First-principles data

crystal; space group; case; theory; result
ilmenite-type MnO₃Sn; -; temperature: 300, mass of: Sn, mass: 47.9; Boltzmann equation in r2SCAN+U, with Sn's mass set to 47.9; "average phonon linewidth-to-frequency ratio at 300 K from the r2SCAN+U Boltzmann transport equation with the mass of one element modified 1.80 %; relative coherence contribution to the lattice thermal conductivity at 300 K (BTE, r2SCAN+U, mass of one element modified) 4.00 %; ratio of four-phonon to total scattering for heat-transporting modes at T = 300 K in an r2SCAN+U BTE calculation with the mass of one atomic species altered 7.0 %; mean free path above which phonons carry half of the heat at 300 K (Boltzmann transport equation, r²SCAN+U, altered mass for one element) 51.4 nm"
BaHo2NiO5; Immm; temperature: 300, mass of: Ni, mass: 12.0; Boltzmann equation in r2SCAN+U, with Ni's mass set to 12; "average phonon linewidth-to-frequency ratio at 300 K from the r2SCAN+U Boltzmann transport equation with the mass of one element modified 4.41 %; relative coherence contribution to the lattice thermal conductivity at 300 K (BTE, r2SCAN+U, mass of one element modified) 10.22 %; ratio of four-phonon to total scattering for heat-transporting modes at T = 300 K in an r2SCAN+U BTE calculation with the mass of one atomic species altered 10.6 %; mean free path above which phonons carry half of the heat at 300 K (Boltzmann transport equation, r²SCAN+U, altered mass for one element) 8.2 nm"
O₅SrV₂; Pmmn; temperature: 300, grain: 50, mass of: O, mass: 160.0; Boltzmann equation in r2SCAN+U, with O's mass set to 160; "average phonon linewidth-to-frequency ratio at 300 K from the r2SCAN+U Boltzmann transport equation with the mass of one element modified 1.84 %; relative coherence contribution to the lattice thermal conductivity at 300 K (BTE, r2SCAN+U, mass of one element modified) 4.57 %; ratio of four-phonon to total scattering for heat-transporting modes at T = 300 K in an r2SCAN+U BTE calculation with the mass of one atomic species altered 7.5 %; mean free path above which phonons carry half of the heat at 300 K (Boltzmann transport equation, r²SCAN+U, altered mass for one element) 19.0 nm"
CuMg₂O₈V₂; P2₁/c; temperature: 300, mass of: Mg, mass: 63.5; Boltzmann equation in r2SCAN+U, with Mg's mass set to 63.5; "average phonon linewidth-to-frequency ratio at 300 K from the r2SCAN+U Boltzmann transport equation with the mass of one element modified 1.91 %; relative coherence contribution to the lattice thermal conductivity at 300 K (BTE, r2SCAN+U, mass of one element modified) 6.92 %; ratio of four-phonon to total scattering for heat-transporting modes at T = 300 K in an r2SCAN+U BTE calculation with the mass of one atomic species altered 6.9 %; mean free path above which phonons carry half of the heat at 300 K (Boltzmann transport equation, r²SCAN+U, altered mass for one element) 64.9 nm"
double perovskite Ba2NiMoO6; Fm-3m; temperature: 300, mass of: Ba, mass: 87.6; Boltzmann equation in r2SCAN+U, with Ba's mass set to 87.6; "average phonon linewidth-to-frequency ratio at 300 K from the r2SCAN+U Boltzmann transport equation with the mass of one element modified 1.40 %; relative coherence contribution to the lattice thermal conductivity at 300 K (BTE, r2SCAN+U, mass of one element modified) 4.00 %; ratio of four-phonon to total scattering for heat-transporting modes at T = 300 K in an r2SCAN+U BTE calculation with the mass of one atomic species altered 8.0 %; mean free path above which phonons carry half of the heat at 300 K (Boltzmann transport equation, r²SCAN+U, altered mass for one element) 29.1 nm"
Mg₄O₅V; C2/m; temperature: 300, mass of: V, mass: 24.3; Boltzmann equation in r2SCAN+U, with V's mass set to 24.3; "average phonon linewidth-to-frequency ratio at 300 K from the r2SCAN+U Boltzmann transport equation with the mass of one element modified 0.61 %; relative coherence contribution to the lattice thermal conductivity at 300 K (BTE, r2SCAN+U, mass of one element modified) 2.16 %; ratio of four-phonon to total scattering for heat-transporting modes at T = 300 K in an r2SCAN+U BTE calculation with the mass of one atomic species altered 8.5 %; mean free path above which phonons carry half of the heat at 300 K (Boltzmann transport equation, r²SCAN+U, altered mass for one element) 39.7 nm"
Fe₄MnO₈Zn; F4̄3m; temperature: 300, grain: 50, mass of: Zn, mass: 209.0; Boltzmann equation in r2SCAN+U, with Zn's mass set to 209; "average phonon linewidth-to-frequency ratio at 300 K from the r2SCAN+U Boltzmann transport equation with the mass of one element modified 1.93 %; relative coherence contribution to the lattice thermal conductivity at 300 K (BTE, r2SCAN+U, mass of one element modified) 4.25 %; ratio of four-phonon to total scattering for heat-transporting modes at T = 300 K in an r2SCAN+U BTE calculation with the mass of one atomic species altered 4.4 %; mean free path above which phonons carry half of the heat at 300 K (Boltzmann transport equation, r²SCAN+U, altered mass for one element) 172.9 nm"
BaCu(SeO3)2; C2/c; temperature: 300, mass of: Ba, mass: 87.6; Boltzmann equation in r2SCAN+U, with Ba's mass set to 87.6; "average phonon linewidth-to-frequency ratio at 300 K from the r2SCAN+U Boltzmann transport equation with the mass of one element modified 3.72 %; relative coherence contribution to the lattice thermal conductivity at 300 K (BTE, r2SCAN+U, mass of one element modified) 19.44 %; ratio of four-phonon to total scattering for heat-transporting modes at T = 300 K in an r2SCAN+U BTE calculation with the mass of one atomic species altered 23.5 %; mean free path above which phonons carry half of the heat at 300 K (Boltzmann transport equation, r²SCAN+U, altered mass for one element) 6.8 nm"
CaMg₃₀O₃₂V; P4/mmm; temperature: 300, mass of: Ca, mass: 92.9; Boltzmann equation in r2SCAN+U, with Ca's mass set to 92.9; "average phonon linewidth-to-frequency ratio at 300 K from the r2SCAN+U Boltzmann transport equation with the mass of one element modified 0.82 %; ratio of four-phonon to total scattering for heat-transporting modes at T = 300 K in an r2SCAN+U BTE calculation with the mass of one atomic species altered 3.3 %; mean free path above which phonons carry half of the heat at 300 K (Boltzmann transport equation, r²SCAN+U, altered mass for one element) 205.6 nm"
NiO₁₀P₂Ti₂; P2₁/c; temperature: 300, grain: 20, mass of: Ni, mass: 26.0; Boltzmann equation in r2SCAN+U, with Ni's mass set to 26; "average phonon linewidth-to-frequency ratio at 300 K from the r2SCAN+U Boltzmann transport equation with the mass of one element modified 1.53 %; relative coherence contribution to the lattice thermal conductivity at 300 K (BTE, r2SCAN+U, mass of one element modified) 9.80 %; ratio of four-phonon to total scattering for heat-transporting modes at T = 300 K in an r2SCAN+U BTE calculation with the mass of one atomic species altered 10.3 %; mean free path above which phonons carry half of the heat at 300 K (Boltzmann transport equation, r²SCAN+U, altered mass for one element) 37.7 nm"
PbVO3; P4mm; temperature: 300, mass of: Pb, mass: 51.0; Boltzmann equation in r2SCAN+U, with Pb's mass set to 51; "average phonon linewidth-to-frequency ratio at 300 K from the r2SCAN+U Boltzmann transport equation with the mass of one element modified 1.61 %; relative coherence contribution to the lattice thermal conductivity at 300 K (BTE, r2SCAN+U, mass of one element modified) 1.61 %; ratio of four-phonon to total scattering for heat-transporting modes at T = 300 K in an r2SCAN+U BTE calculation with the mass of one atomic species altered 6.3 %; mean free path above which phonons carry half of the heat at 300 K (Boltzmann transport equation, r²SCAN+U, altered mass for one element) 34.1 nm"
PtVO3; P-1; temperature: 300, mass of: Pt, mass: 58.7; Boltzmann equation in r2SCAN+U, with Pt's mass set to 58.7; "average phonon linewidth-to-frequency ratio at 300 K from the r2SCAN+U Boltzmann transport equation with the mass of one element modified 2.47 %; relative coherence contribution to the lattice thermal conductivity at 300 K (BTE, r2SCAN+U, mass of one element modified) 4.96 %; ratio of four-phonon to total scattering for heat-transporting modes at T = 300 K in an r2SCAN+U BTE calculation with the mass of one atomic species altered 7.8 %; mean free path above which phonons carry half of the heat at 300 K (Boltzmann transport equation, r²SCAN+U, altered mass for one element) 43.0 nm"
Cu5O2(PO4)2; P-1; temperature: 300, mass of: P, mass: 74.9; Boltzmann equation in r2SCAN+U, with P's mass set to 74.9; "average phonon linewidth-to-frequency ratio at 300 K from the r2SCAN+U Boltzmann transport equation with the mass of one element modified 5.60 %; relative coherence contribution to the lattice thermal conductivity at 300 K (BTE, r2SCAN+U, mass of one element modified) 30.00 %; ratio of four-phonon to total scattering for heat-transporting modes at T = 300 K in an r2SCAN+U BTE calculation with the mass of one atomic species altered 24.0 %; mean free path above which phonons carry half of the heat at 300 K (Boltzmann transport equation, r²SCAN+U, altered mass for one element) 3.5 nm"
Mg2VO3; P-3m1; temperature: 300, mass of: Mg, mass: 40.1; Boltzmann equation in r2SCAN+U, with Mg's mass set to 40.1; "average phonon linewidth-to-frequency ratio at 300 K from the r2SCAN+U Boltzmann transport equation with the mass of one element modified 0.89 %; relative coherence contribution to the lattice thermal conductivity at 300 K (BTE, r2SCAN+U, mass of one element modified) 0.97 %; ratio of four-phonon to total scattering for heat-transporting modes at T = 300 K in an r2SCAN+U BTE calculation with the mass of one atomic species altered 4.6 %; mean free path above which phonons carry half of the heat at 300 K (Boltzmann transport equation, r²SCAN+U, altered mass for one element) 46.3 nm"
CrErO₆Te; P3̄1c; temperature: 300, mass of: Er, mass: 45.0; Boltzmann equation in r2SCAN+U, with Er's mass set to 45; "average phonon linewidth-to-frequency ratio at 300 K from the r2SCAN+U Boltzmann transport equation with the mass of one element modified 0.86 %; relative coherence contribution to the lattice thermal conductivity at 300 K (BTE, r2SCAN+U, mass of one element modified) 2.58 %; ratio of four-phonon to total scattering for heat-transporting modes at T = 300 K in an r2SCAN+U BTE calculation with the mass of one atomic species altered 2.2 %; mean free path above which phonons carry half of the heat at 300 K (Boltzmann transport equation, r²SCAN+U, altered mass for one element) 51.5 nm"
MnO₆SbV; Pbcn; temperature: 300, mass of: Sb, mass: 53.0; Boltzmann equation in r2SCAN+U, with Sb's mass set to 53; "average phonon linewidth-to-frequency ratio at 300 K from the r2SCAN+U Boltzmann transport equation with the mass of one element modified 1.30 %; relative coherence contribution to the lattice thermal conductivity at 300 K (BTE, r2SCAN+U, mass of one element modified) 9.00 %; ratio of four-phonon to total scattering for heat-transporting modes at T = 300 K in an r2SCAN+U BTE calculation with the mass of one atomic species altered 4.0 %; mean free path above which phonons carry half of the heat at 300 K (Boltzmann transport equation, r²SCAN+U, altered mass for one element) 31.6 nm"
FO₂W; C2/c; temperature: 300, grain: 50, mass of: F, mass: 1.0; Boltzmann equation in r2SCAN+U, with F's mass set to 1; "average phonon linewidth-to-frequency ratio at 300 K from the r2SCAN+U Boltzmann transport equation with the mass of one element modified 1.83 %; relative coherence contribution to the lattice thermal conductivity at 300 K (BTE, r2SCAN+U, mass of one element modified) 2.01 %; ratio of four-phonon to total scattering for heat-transporting modes at T = 300 K in an r2SCAN+U BTE calculation with the mass of one atomic species altered 10.2 %; mean free path above which phonons carry half of the heat at 300 K (Boltzmann transport equation, r²SCAN+U, altered mass for one element) 24.3 nm"
A-site-ordered perovskite Cu₃Fe₄NdO₁₂; -; temperature: 300, mass of: Nd, mass: 87.6; Boltzmann equation in r2SCAN+U, with Nd's mass set to 87.6; "average phonon linewidth-to-frequency ratio at 300 K from the r2SCAN+U Boltzmann transport equation with the mass of one element modified 1.40 %; ratio of four-phonon to total scattering for heat-transporting modes at T = 300 K in an r2SCAN+U BTE calculation with the mass of one atomic species altered 4.4 %"
BiNi2BP2O10; P21/m; temperature: 300, grain: 20, mass of: Bi, mass: 59.0; Boltzmann equation in r2SCAN+U, with Bi's mass set to 59; "average phonon linewidth-to-frequency ratio at 300 K from the r2SCAN+U Boltzmann transport equation with the mass of one element modified 2.30 %; relative coherence contribution to the lattice thermal conductivity at 300 K (BTE, r2SCAN+U, mass of one element modified) 12.88 %; ratio of four-phonon to total scattering for heat-transporting modes at T = 300 K in an r2SCAN+U BTE calculation with the mass of one atomic species altered 8.5 %; mean free path above which phonons carry half of the heat at 300 K (Boltzmann transport equation, r²SCAN+U, altered mass for one element) 30.1 nm"
ferrous pseudobrookite (FeO₅Ti₂); -; temperature: 300, mass of: Ti, mass: 157.2; Boltzmann equation in r2SCAN+U, with Ti's mass set to 157.2; "average phonon linewidth-to-frequency ratio at 300 K from the r2SCAN+U Boltzmann transport equation with the mass of one element modified 3.14 %; relative coherence contribution to the lattice thermal conductivity at 300 K (BTE, r2SCAN+U, mass of one element modified) 6.93 %; ratio of four-phonon to total scattering for heat-transporting modes at T = 300 K in an r2SCAN+U BTE calculation with the mass of one atomic species altered 8.9 %; mean free path above which phonons carry half of the heat at 300 K (Boltzmann transport equation, r²SCAN+U, altered mass for one element) 56.9 nm"
CaCu₆O₈; Fm3̄m; temperature: 300, mass of: Ca, mass: 157.2; Boltzmann equation in r2SCAN+U, with Ca's mass set to 157.2; "average phonon linewidth-to-frequency ratio at 300 K from the r2SCAN+U Boltzmann transport equation with the mass of one element modified 0.86 %; relative coherence contribution to the lattice thermal conductivity at 300 K (BTE, r2SCAN+U, mass of one element modified) 1.87 %; ratio of four-phonon to total scattering for heat-transporting modes at T = 300 K in an r2SCAN+U BTE calculation with the mass of one atomic species altered 3.3 %; mean free path above which phonons carry half of the heat at 300 K (Boltzmann transport equation, r²SCAN+U, altered mass for one element) 94.4 nm"
MgNb4VO12; P1; temperature: 300, mass of: Nb, mass: 180.9; Boltzmann equation in r2SCAN+U, with Nb's mass set to 180.9; "average phonon linewidth-to-frequency ratio at 300 K from the r2SCAN+U Boltzmann transport equation with the mass of one element modified 2.03 %; relative coherence contribution to the lattice thermal conductivity at 300 K (BTE, r2SCAN+U, mass of one element modified) 6.26 %; ratio of four-phonon to total scattering for heat-transporting modes at T = 300 K in an r2SCAN+U BTE calculation with the mass of one atomic species altered 5.3 %; mean free path above which phonons carry half of the heat at 300 K (Boltzmann transport equation, r²SCAN+U, altered mass for one element) 45.3 nm"
Bi2Fe4O9; Pbam; temperature: 300, grain: 50, mass of: Bi, mass: 55.9; Boltzmann equation in r2SCAN+U, with Bi's mass set to 55.9; "average phonon linewidth-to-frequency ratio at 300 K from the r2SCAN+U Boltzmann transport equation with the mass of one element modified 2.77 %; relative coherence contribution to the lattice thermal conductivity at 300 K (BTE, r2SCAN+U, mass of one element modified) 14.31 %; ratio of four-phonon to total scattering for heat-transporting modes at T = 300 K in an r2SCAN+U BTE calculation with the mass of one atomic species altered 13.2 %; mean free path above which phonons carry half of the heat at 300 K (Boltzmann transport equation, r²SCAN+U, altered mass for one element) 54.4 nm"
NiO₈Ta₂Zn₂; C2/c; temperature: 300, mass of: Zn, mass: 24.3; Boltzmann equation in r2SCAN+U, with Zn's mass set to 24.3; "average phonon linewidth-to-frequency ratio at 300 K from the r2SCAN+U Boltzmann transport equation with the mass of one element modified 2.20 %; relative coherence contribution to the lattice thermal conductivity at 300 K (BTE, r2SCAN+U, mass of one element modified) 11.00 %; ratio of four-phonon to total scattering for heat-transporting modes at T = 300 K in an r2SCAN+U BTE calculation with the mass of one atomic species altered 6.0 %; mean free path above which phonons carry half of the heat at 300 K (Boltzmann transport equation, r²SCAN+U, altered mass for one element) 54.6 nm"
9R-BaMnO₃; -; temperature: 300, mass of: Ba, mass: 55.0; Boltzmann equation in r2SCAN+U, with Ba's mass set to 55; "average phonon linewidth-to-frequency ratio at 300 K from the r2SCAN+U Boltzmann transport equation with the mass of one element modified 1.31 %; relative coherence contribution to the lattice thermal conductivity at 300 K (BTE, r2SCAN+U, mass of one element modified) 4.66 %; ratio of four-phonon to total scattering for heat-transporting modes at T = 300 K in an r2SCAN+U BTE calculation with the mass of one atomic species altered 6.3 %; mean free path above which phonons carry half of the heat at 300 K (Boltzmann transport equation, r²SCAN+U, altered mass for one element) 30.7 nm"
CrNbO4; C2/m; temperature: 300, mass of: Nb, mass: 180.9; Boltzmann equation in r2SCAN+U, with Nb's mass set to 180.9; "average phonon linewidth-to-frequency ratio at 300 K from the r2SCAN+U Boltzmann transport equation with the mass of one element modified 1.00 %; relative coherence contribution to the lattice thermal conductivity at 300 K (BTE, r2SCAN+U, mass of one element modified) 1.14 %; ratio of four-phonon to total scattering for heat-transporting modes at T = 300 K in an r2SCAN+U BTE calculation with the mass of one atomic species altered 3.4 %; mean free path above which phonons carry half of the heat at 300 K (Boltzmann transport equation, r²SCAN+U, altered mass for one element) 99.9 nm"
BaNiF4; Cmc21; temperature: 300, grain: 20, mass of: Ba, mass: 19.0; Boltzmann equation in r2SCAN+U, with Ba's mass set to 19; "average phonon linewidth-to-frequency ratio at 300 K from the r2SCAN+U Boltzmann transport equation with the mass of one element modified 6.41 %; relative coherence contribution to the lattice thermal conductivity at 300 K (BTE, r2SCAN+U, mass of one element modified) 25.53 %; ratio of four-phonon to total scattering for heat-transporting modes at T = 300 K in an r2SCAN+U BTE calculation with the mass of one atomic species altered 19.0 %; mean free path above which phonons carry half of the heat at 300 K (Boltzmann transport equation, r²SCAN+U, altered mass for one element) 17.0 nm"
Mg₆MnO₈; Fm3̄m; temperature: 300, mass of: Mn, mass: 24.3; Boltzmann equation in r2SCAN+U, with Mn's mass set to 24.3; "average phonon linewidth-to-frequency ratio at 300 K from the r2SCAN+U Boltzmann transport equation with the mass of one element modified 0.80 %; relative coherence contribution to the lattice thermal conductivity at 300 K (BTE, r2SCAN+U, mass of one element modified) 3.89 %; ratio of four-phonon to total scattering for heat-transporting modes at T = 300 K in an r2SCAN+U BTE calculation with the mass of one atomic species altered 4.3 %; mean free path above which phonons carry half of the heat at 300 K (Boltzmann transport equation, r²SCAN+U, altered mass for one element) 37.6 nm"
MgNi4O8; R-3m; temperature: 300, mass of: Mg, mass: 137.0; Boltzmann equation in r2SCAN+U, with Mg's mass set to 137; "average phonon linewidth-to-frequency ratio at 300 K from the r2SCAN+U Boltzmann transport equation with the mass of one element modified 0.75 %; relative coherence contribution to the lattice thermal conductivity at 300 K (BTE, r2SCAN+U, mass of one element modified) 1.92 %; ratio of four-phonon to total scattering for heat-transporting modes at T = 300 K in an r2SCAN+U BTE calculation with the mass of one atomic species altered 4.2 %; mean free path above which phonons carry half of the heat at 300 K (Boltzmann transport equation, r²SCAN+U, altered mass for one element) 32.9 nm"
Br₃Cr; P6₃/mcm; temperature: 300, mass of: Cr, mass: 96.0; Boltzmann equation in r2SCAN+U+rVV10, with Cr's mass set to 96; "average phonon linewidth-to-frequency ratio at 300 K from the r2SCAN+U Boltzmann transport equation with the mass of one element modified 1.14 %; relative coherence contribution to the lattice thermal conductivity at 300 K (BTE, r2SCAN+U, mass of one element modified) 1.01 %; ratio of four-phonon to total scattering for heat-transporting modes at T = 300 K in an r2SCAN+U BTE calculation with the mass of one atomic species altered 25.8 %; mean free path above which phonons carry half of the heat at 300 K (Boltzmann transport equation, r²SCAN+U, altered mass for one element) 25.1 nm"
Ni2GeO4; Fd-3m; temperature: 300, grain: 50, mass of: O, mass: 64.0; Boltzmann equation in r2SCAN+U, with O's mass set to 64; "average phonon linewidth-to-frequency ratio at 300 K from the r2SCAN+U Boltzmann transport equation with the mass of one element modified 0.66 %; relative coherence contribution to the lattice thermal conductivity at 300 K (BTE, r2SCAN+U, mass of one element modified) 2.32 %; ratio of four-phonon to total scattering for heat-transporting modes at T = 300 K in an r2SCAN+U BTE calculation with the mass of one atomic species altered 4.8 %; mean free path above which phonons carry half of the heat at 300 K (Boltzmann transport equation, r²SCAN+U, altered mass for one element) 50.3 nm"
CrFeO₆Te; P4₂nm; temperature: 300, mass of: Te, mass: 54.0; Boltzmann equation in r2SCAN+U, with Te's mass set to 54; "average phonon linewidth-to-frequency ratio at 300 K from the r2SCAN+U Boltzmann transport equation with the mass of one element modified 0.81 %; relative coherence contribution to the lattice thermal conductivity at 300 K (BTE, r2SCAN+U, mass of one element modified) 1.68 %; ratio of four-phonon to total scattering for heat-transporting modes at T = 300 K in an r2SCAN+U BTE calculation with the mass of one atomic species altered 3.2 %; mean free path above which phonons carry half of the heat at 300 K (Boltzmann transport equation, r²SCAN+U, altered mass for one element) 83.2 nm"